DFT results

crystal, symmetry, case, functional, remark, substitutional energy [eV]
RbKNaSb, P-3m1, "Bi_Sb defect, 1/8 substitution", HSE, -, 0.18
2H ε-GaSe, -, "B_Se defect (site 1 of 2), 1/16 substitution", rVV10, -, 3.67
V4ZnGeC2, P-6m2, "N_C defect, 1/8 substitution", r2SCAN+SOC, -, -1.12
TaNb2MoS8, P-6m2, "Sb_Ta defect, 1/4 substitution", r2SCAN+D3(BJ), doubtful: it includes the strain energy of another functional's geometry, 4.94
CsBC4N4, C2/c, "Ge_B defect, 1/4 substitution", GGA-PBEsol, doubtful: the cell isn't fully relaxed, 4.39
MgLaPt2Al2, P-3m1, "Cd_Mg defect, 1/6 substitution", rMS-RPBEl, doubtful: it includes the strain energy of another functional's geometry, 0.54
P, -, "As_P defect in a sheet, 1/48 substitution", MACE-MPA-0 (machine-learned potential), doubtful: it relaxed to a cell whose proportions differ from the given one's by over 8%, 0.17
BaSr2Cu, R3m, "K substituting for Sr (site 2 of 2), 1 in 14", r2SCAN+SOC, -, 0.80
Sr2Pt4Al3Si, C222, "Pb_Al defect (4-fold site), 1/9 substitution", HSE, -, 1.65
K2ZnGe2O6, C2221, "Al_Zn defect, 1/4 substitution", r²SCAN, doubtful, -2.05
Sr2Au5Al5, Pmmm, "Hg_Al defect (next to 3 Al and 5 Au), 1/10 substitution", PET-OMat-S (machine-learned potential), -, 0.57
Cd5Zn5S8Te2, P1, "Sb substituting for Cd (site 5 of 5), 1 in 10", GGA-PBEsol, doubtful: it relaxed to a cell whose proportions differ from the given one's by over 8%, 2.49
Cu3AsS4, P-43m, "Si_S defect, 1/16 substitution", DFT-LDA, -, 1.76
W3MoS2Se4Te2, P3m1, "As substituting for Se (site 3 of 4), 1 in 12", HSE06+D3(BJ), doubtful: it includes the strain energy of another functional's geometry, 1.55
Tl2Sn2S3, C2/c, "Ga_Sn defect, 1/8 substitution", GGA-PBEsol, -, 0.91
orthorhombic perovskite CaVO3, -, "Na_Ca defect, 1/8 substitution", HSE, doubtful: it includes the strain energy of another functional's geometry, 2.22
CaMgSc4O8, R3m, "Bi_Ca defect, 1/4 substitution", r2SCAN+rVV10, -, 7.56
Nb5C4N, R-3m, "Se_N defect, 1/4 substitution", MACE-MPA-0 (machine-learned potential), -, 3.05
Pb2SnSe2Te, P3m1, "Bi substituting for Sn, 1 in 4", PET-OMat-S (machine-learned potential), -, 0.48
Ti3Ni4As4, I-42m, "Sn_As defect (site 2 of 2), 1/12 substitution", TM, doubtful: it includes the strain energy of another functional's geometry, 1.35
Au3In3BiSb2, P3m1, "Pt_Au defect (next to 4 In and 4 Sb), 1/12 substitution", HSE, doubtful, -1.26
ordered Mg0.375Zn0.625O, R3m, "Y_Mg defect (site 3 of 3), 1/9 substitution", PET-OMat-S+D3(BJ) (machine-learned potential), -, -0.77
Pt7Cu, Fm-3m, "Ga substituting for Cu, 1 in 4", r2SCAN+SOC, doubtful: it includes the strain energy of another functional's geometry, -1.19
KAuC2, P4/mmm, "Cd_Au defect, 1/8 substitution", mBEEF, doubtful: it includes the strain energy of another functional's geometry, 1.82